{"formula": "pair of neutral K and Ag atoms in vacuum", "case": "collision: head-on, energy: CM frame, electronic state: lowest found", "xc": "scalar-relativistic LDA", "remark": "not checked against measurements", "minimum internuclear distance at a collision energy of 1 eV [Å]": 1.932, "minimum internuclear distance at a collision energy of 3 eV [Å]": 1.798, "minimum internuclear distance at a collision energy of 10 eV [Å]": 1.572, "minimum internuclear distance at a collision energy of 30 eV [Å]": 1.328, "minimum internuclear distance at a collision energy of 100 eV [Å]": 1.045, "minimum internuclear distance at a collision energy of 300 eV [Å]": 0.810}
{"formula": "4H-SiC", "case": "nearest-neighbor N_i–O_i pair, 4H polytype, charge -1, on the C site with 4 Si at 1.88 to 1.90 Å, atom: C with 1 N at 1.42 Å, 1 O at 1.44 Å and 2 Si at 1.83 Å, 1.4 Å from the defect", "xc": "HSE06 ΔSCF on r²SCAN geometries", "remark": "such values missed their lab check", "C 1s binding energy shift with respect to the corresponding site in the pristine bulk [eV]": 1.71, "ΔEB(C 1s) relative to the perfect-crystal C site average [eV]": 1.68}
{"formula": "hydrogen interstitial defect in a-Ga-Zn-O, Ga/Zn = 1/5", "case": "site average, EF at the conduction-band edge, referenced to ½H2", "xc": "HISS", "remark": "a learned potential made the glass; not checked against measurements; some of its traps are shallow in r2SCAN, and may ionise in a larger cell", "formation energy of the defect in the -1 charge state [eV]": 0.14}
{"formula": "amorphous SiCN:H dielectric whose H atomic fraction is 39% (represented by Si36N22C28H54)", "case": "reaction Si-C + H2O → Si-OH + H-C of one molecule with one Si-C bond, one bond chosen as representative, 1.89 Å long, coordination 3 N + 1 C at the attacked Si and 2 H + 2 Si at the leaving C, angles to the bond at that C 107°, 110°, 115°", "xc": "PBE0-D3(BJ) on r²SCAN+rVV10 geometries", "remark": "not checked against measurements; the glass is a bond-switching model", "energy of the pre-reaction complex relative to the gas-phase molecule and the bare glass [eV]": -0.41}
{"formula": "the reaction CH3C(CH)C(CH3)CHO* + O* → CH3C(C)C(CH3)CHO* + OH* on Ru(10-15)", "xc": "rev-vdW-DF2", "length of the breaking C-H bond in the transition state [Å]": 1.35, "d(H–O) at the transition state for the incipient bond [Å]": 1.28, "absolute value of the transition-state imaginary frequency, frozen slab [cm-1]": 1433, "transition-state net Bader charge of the adsorbate [e]": -1.62, "change in forward activation energy on including zero-point energy [eV]": -0.14}
{"formula": "a shorted capacitor of wurtzite Al0.75Sc0.25N (0001) between Mo(110) electrodes", "case": "8 cation planes thick, ordered alloy with zigzag chains of the rarer cation, bcc Mo strained to fit the film, abrupt single-domain model", "xc": "LDA on r²SCAN+rVV10 geometries", "remark": "the same calculation in HSE06 missed its lab check; the electrode is strained by up to 6.3%", "electron Schottky barrier height with polarization pointing away from the interface [eV]": 1.13, "n-type SBH (polarization into the interface) [eV]": 1.85, "hole barrier height for polarization directed away from the interface [eV]": 2.48, "hole injection barrier at the electrode to which the polarization points [eV]": 1.76}
{"formula": "a-Al2O3 slab with 7.2 surface OH per nm²", "case": "trimethylgallium adsorbed on a full inhibitor layer of aniline (bound by aniline + OH* → C6H6N* + H2O; 4.5 per nm²), 1.11 nm² supercell", "xc": "transition-state theory on optB88-vdW//r²SCAN+rVV10", "remark": "not checked against measurements; one patch of a glass that a learned potential made; the slab has a lower form; with estimated vibrations", "log10 of the rate constant for non-dissociative desorption in s⁻¹ at 150 °C": 11.3, "log10 of the rate constant for non-dissociative desorption in s⁻¹ at 250 °C": 12.2, "log10 of the rate constant for non-dissociative desorption in s⁻¹ at 350 °C": 12.8}
{"formula": "As dangling-bond defect (two As–Ga back bonds, one As–In) after F addition, in the interfacial region of Al2O3 on In0.5Ga0.5As(110)", "case": "distance into In0.5Ga0.5As from interface 1: 0.6 Å (upper (110) face of In0.5Ga0.5As, Al2O3 overlayer)", "xc": "HSE06 hybrid DFT", "remark": "one site in one model; the defect moves or rebonds away from this site; the site was built around H, so may be tight; a lower structure may be missing; the passivant doesn't stay bonded at the defect; not checked against measurements", "binding energy of F relative to a free F atom (positive if bound), charge state 0 before and after binding [eV]": 4.57, "binding energy of F relative to a free F atom (positive if bound), charge state -1 before and after binding [eV]": 4.41, "binding energy relative to an isolated F atom (positive if bound) with the Fermi level at the valence band maximum of In0.5Ga0.5As [eV]": 4.57, "binding energy relative to an isolated F atom with the Fermi level at midgap of In0.5Ga0.5As (positive = bound) [eV]": 4.73, "Eb vs. free F atom (EF = Ec of In0.5Ga0.5As, > 0 if bound) [eV]": 4.99}
{"formula": "InGaZnO4", "sg": "P2/m", "case": "vacancy of O next to a vacancy of Zn, Ga and Zn ordered in rows, charge +1, spin 1/2, on the O site with 2 Ga and 2 Zn at a mean 1.99 Å, about C1 symmetry, nucleus: O with 2 Ga at 1.84 Å and 1 Zn at 2.20 Å, 3.01 Å from the atom with the most spin", "xc": "DD-PBE0 on HSE06 geometries", "¹⁷O A_iso [MHz]": -8.36, "axial component of the ¹⁷O hyperfine tensor, (A∥ − A_iso)/2 [MHz]": -7.66, "¹⁷O CQ [MHz]": -4.69, "local spin population from Voronoi analysis [electrons]": 0.042}
{"formula": "monoclinic HfO2", "sg": "P21/c", "case": "interstitial Ta, net spin 1 μB at charge +2 and 0 μB at charge +1", "xc": "DD-r²SCAN", "remark": "such values missed their lab check", "relaxation energy in charge state +2, from the equilibrium geometry of charge state +1 [eV]": 0.81, "S (q = +2, from the q = +1 geometry)": 23, "effective vibrational energy ħΩ of the charge +2 state along the +2/+1 configuration coordinate [meV]": 26, "relaxation energy in charge state +1, from the equilibrium geometry of charge state +2 [eV]": 0.75, "S (q = +1, from the q = +2 geometry)": 22, "effective vibrational energy ħΩ of the charge +1 state along the +2/+1 configuration coordinate [meV]": 25}
{"formula": "aqueous oxidation of the Si-Si bond of Si(OSiH3)(SiH3)(OH)-SiH3 (a cluster model of silicon with oxygen) by H2O2", "case": "with 3 extra water molecules treated explicitly, 1 mol L⁻¹ etchant, oxidation via a multistep mechanism", "xc": "ωB97M-V/SMD//B3LYP-D4", "remark": "this method missed its lab check", "Gibbs energy of activation at 25 °C taken as the largest increase from the reactants or any preceding minimum [kJ mol⁻¹]": 96.1, "lg(k/s⁻¹) per bond from Eyring theory at 25 °C and c(etchant) = 1 mol/L": -4.0, "common logarithm of the per-bond second-order rate constant k2 in L mol⁻¹ s⁻¹ (Eyring theory, 25 °C, infinite dilution)": -4.0}
{"formula": "RuO4 adsorbed on bare rutile TiO2(110)", "case": "coverage 0.87 per nm², intact", "xc": "r²SCAN+rVV10", "remark": "not checked against measurements; depends on the slab's thickness", "adsorption energy, negative when adsorption is favourable [eV]": -1.05}